Crystal  Space group  System  Functional  Remark  Bulk CBM minus lowest unoccupied surface-state energy [eV]  Mean of the two principal surface stresses (tension positive) [N/m]
monoclinic Ag2P2O7  C2/m  (110) surface, outermost layer 2 O, subsurface Ag  r2SCAN  -  0.39  1.5
rhombohedral K2Sn2O3  -  (01-12) surface, outermost layer half a plane of K2O, subsurface Sn2O2  r2SCAN  -  0.87  0.3
orthorhombic magnesium nickel tin oxide MgNiSnO4  Imma  (101) surface, outermost layer half a plane of Ni, subsurface Mg  r2SCAN+U  -  0.71  -1.3
columbite-type nickel(II) niobate  -  (100) surface, outermost layer half a plane of Ni, subsurface O  r2SCAN+U  -  0.57  -2.3
monoclinic C32H28CaO14PbS4  C2/m  (010) surface, outermost layer 2 H, subsurface C2S  r2SCAN+rVV10  -  1.51  -0.1
triclinic strontium gallium nitride Sr3Ga3N5  P-1  (010) surface, outermost layer N, subsurface Sr  r2SCAN  -  0.31  2.6
triclinic iron vanadium molybdenum oxide FeVMoO7  P-1  (100) surface, outermost layer O, subsurface O and Fe  r2SCAN+U  -  0.10  0.9
triclinic calcium chromium nitride Ca2CrN3  P-1  (010) surface, outermost layer Ca, subsurface N  r2SCAN  The ionisation energy lies outside the usual range, so it may be wrong  0.31  1.3
cubic barium zirconium oxide Ba6ZrO8  Fm-3m  (110) surface, outermost layer half a plane of Ba, subsurface 2 O  r2SCAN  -  0.91  0.1
wurtzite aluminum monophosphide  P63mc  (10-10) surface, outermost layer AlP, subsurface AlP  r2SCAN  -  0.15  0.5
tetragonal barium strontium indium oxide Ba2SrIn2O6  I4/mmm  (101) surface, outermost layer InO, subsurface O  r2SCAN  -  0.11  1.6
monoclinic strontium lanthanum bismuth sulfide SrLaBi2S6  P21/c  (011) surface, outermost layer S, subsurface S and Bi  r2SCAN+rVV10  -  0.41  0.3
trigonal copper gallium chromium oxide Cu2GaCrO4  P-3m1  (01-11) surface, outermost layer half a plane of Cr, subsurface O  r2SCAN+U  -  0.61  0.7
argyrodite Li6O(PO4)Br  -  (110) surface, outermost layer 2 Li, subsurface O  r2SCAN  -  0.97  0.0
CaFe2O4-type strontium yttrate  -  (100) surface, outermost layer half a plane of Sr, subsurface O, O, Y2O, O, O, Y2O, O, O, 2 Sr and O  r2SCAN  -  1.24  -0.5
RbBa4Sb3O  I4/mcm  (100) surface, ending in 2 Ba over Sb  r2SCAN+rVV10  -  0.23  0.3
Ca3Ga2N4  C2/c  (110) surface, ending in Ca over N  r2SCAN  -  1.01  1.5
triclinic SbO(SO4)  P-1  (100) surface, outermost layer O, subsurface S, O, 2 O and O  r2SCAN  -  0.14  1.3
BaSbF5  Pbcm  (011) surface, ending in F over F, F, F and SbF  r2SCAN  -  1.02  0.6
tetragonal KNaPrNbO5  P4/nmm  (001) surface, outermost layer half a plane of K, subsurface O  r2SCAN  4f levels left out  0.26  0.0
orthorhombic Sr3SbP  Pnma  (100) surface, outermost layer 2 Sr, subsurface Sb  r2SCAN+rVV10  -  0.40  0.0
suredaite (PbSnS3)  -  (100) surface, outermost layer Pb, subsurface S (out of SnS), S, Sn (out of SnS), S, Pb and S  r2SCAN+rVV10  -  0.21  0.4
w-boron nitride  -  (21-30) surface, outermost layer BN, subsurface BN  r2SCAN  -  1.29  -1.0
rhombohedral Tl6TeO6  R-3  (11-20) surface, outermost layer Tl, subsurface O  r2SCAN  -  0.14  0.3
CsSbS2  P21/c  (100) surface, ending in Sb over S  r2SCAN+rVV10  -  0.15  0.2
MgNi2O3  Immm  (101) surface, ending in NiO over MgO  r2SCAN+U  -  0.85  1.9
antiperovskite Ca3PbO  Pm-3m  (110) surface, ending in half a plane of Ca over CaPbO  r2SCAN  -  0.15  0.2
Ba2Ru7O18  P-1  (010) surface, ending in half a plane of RuO2 over O  r2SCAN  -  0.11  -0.2
orthorhombic LaAsS3  Pna21  (010) surface, outermost layer S, subsurface 2 S  r2SCAN  -  0.96  1.0
orthorhombic strontium gallium sulfide Sr2Ga2S5  Pbca  (001) surface, outermost layer Sr, subsurface S  r2SCAN  -  0.18  0.2
triclinic NaPTeO5  P-1  (001) surface, outermost layer O, subsurface Na  r2SCAN  -  0.33  -0.2
rhombohedral calcium nitride bromide  R-3m  (0001) surface, outermost layer half a plane of Br, subsurface Ca  r2SCAN  -  0.36  0.3